Calculated properties

Within PET-OMAD-S (machine-learned potential), YPd2Si [P63/mmc, hexagonal] is found to have a cell volume per atom of 18 Å3/atom.
Within r2SCAN, ZrTiSi4 [Pmma, orthorhombic] is found to have a cell volume per atom of 15 Å3/atom.
Hf3Co2Au3 [P-62m, hexagonal] was studied in r2SCAN, where its cell volume per atom equals 17 Å3/atom.
SnPtS4 [P2/m, monoclinic] was studied in HSE06+D3, where its cell volume per atom equals 21 Å3/atom.
Na2UI6 [R-3, rhombohedral] was studied in LDA+U (remark: doubtful: the run may have ended in a false, metastable or unconverged electronic or spin state), where its cell volume per atom equals 36 Å3/atom.
Sc5Pd4Au [P4/mmm, tetragonal] was studied in PET-OMat-S (machine-learned potential), where its cell volume per atom equals 19 Å3/atom.
Within PET-OMat-S (machine-learned potential), SrCa3Pd4Cu2Ge6 [Cm, monoclinic] is found to have a cell volume per atom of 20 Å3/atom.
Within r2SCAN, Ti4FeNi [P4/mmm, tetragonal] is found to have a cell volume per atom of 14 Å3/atom.
Within r2SCAN, BaCdOPo [P63mc] is found to have a cell volume per atom of 30 Å3/atom.
HfZrTa4Mo2C6 [Pm, monoclinic] was studied in HSE06, where its cell volume per atom equals 12 Å3/atom.
Sc2IrCuAl4 [Pm] was studied in PBEsol, where its cell volume per atom equals 17 Å3/atom.
Within PET-OMat-S (machine-learned potential), La4Y6PdPt3 [P1, triclinic] is found to have a cell volume per atom of 28 Å3/atom.
Co4Pd [R-3m, rhombohedral] was studied in MEAM (force field), where its cell volume per atom equals 12 Å3/atom.
Within PBEsol, Y2CoAl4Ge2 [I4/mmm, tetragonal] is found to have a cell volume per atom of 18 Å3/atom.
Within HSE06, RbCaCl3 [P4/mbm] is found to have a cell volume per atom of 31 Å3/atom.
La4PtNi3 [Pmm2] was studied in HISS (remark: doubtful: it relaxed to a cell whose proportions differ from the given one's by over 8%), where its cell volume per atom equals 24 Å3/atom.
Within r2SCAN, UFe2P2 [I4/mmm, tetragonal] (remark: doubtful) is found to have a cell volume per atom of 14 Å3/atom.
Ta5Pd [Cmmm, orthorhombic] was studied in PBEsol, where its cell volume per atom equals 17 Å3/atom.
Hf2ScRh2In3 [Ama2, orthorhombic] was studied in PBEsol, where its cell volume per atom equals 19 Å3/atom.
Within r2SCAN, MnRuBi4 [P2/m, monoclinic] is found to have a cell volume per atom of 26 Å3/atom.
Within SevenNet-0 (machine-learned potential), La2LuScO6 [P-6m2, hexagonal] is found to have a cell volume per atom of 16 Å3/atom.
Within rev-vdW-DF2, Hf2Te3Se [Pm, monoclinic] is found to have a cell volume per atom of 29 Å3/atom.
In2B2PSb3 [P-4m2, tetragonal] was studied in r2SCAN, where its cell volume per atom equals 24 Å3/atom.
Within PET-OMat-S (machine-learned potential), Zr2IrGa3 [R-3m, rhombohedral] is found to have a cell volume per atom of 17 Å3/atom.